When an S atom (in C2H5S; bonded to C, and to 2 Al of the surface) of reacted EtSH (split into C2H5S (on Al) and H (on N)) on clean AlN(101̄0) (adsorbate coverage of 1.08 per nm²) is calculated with PBEsol ΔSCF on r2SCAN+rVV10 geometries (remark: not checked against measurements; other products may be lower), the S 2p3/2 core-level shift relative to S bonded to H and C in gas-phase ethanethiol is -2.11 eV.

When an S atom (in C7H12HfNS; bonded to H and Hf; accepting an H bond from O, donating an H bond to O) of the adsorbed product of the step O-Hf(C5H5)(NMe2)2* + H2S → O-Hf(C5H5)(NMe2)(SH)* + HNMe2 (earlier: HfCp(NMe2)3 binds at O-H and loses NMe2 as HNMe2) on silanol-terminated SiO₂ (α-cristobalite, (101) face) with 4.9 single ≡Si–OH sites per nm² (adsorbate coverage of 0.61 per nm²) is calculated with HSE06 ΔSCF on r2SCAN+rVV10 geometries (remark: not checked against measurements; the product may have lower forms), the ΔBE(S 2p3/2) vs. gas-phase H₂S (reference S bonded to 2 H) is -2.30 eV.

We ran PBEsol ΔSCF on r2SCAN+rVV10 geometries on an S atom (bonded to H and C, and to Co of the surface) of intact adsorbed MeSH on bare CoSi2(111), ending in a Si-Co-Si trilayer (coverage 0.91 per nm²) (remark: not checked against measurements) and found that its core-level S 2p3/2 binding-energy shift (relative to S bonded to H and C in gaseous MeSH, after adding the adsorbate-free surface's work function) is -0.62 eV.

When an S atom (bonded to 2 H, and to Cu of the surface) of intact adsorbed H2S on bare Cu(111) slab (adsorbate coverage of 1.14 per nm²) is calculated with RPBE ΔSCF on r2SCAN+rVV10 geometries (remark: not checked against measurements), the S 2p3/2 BE shift from S with 2 bonded H neighbors in H₂S vapor (WF of the adsorbate-free surface added) is -1.61 eV.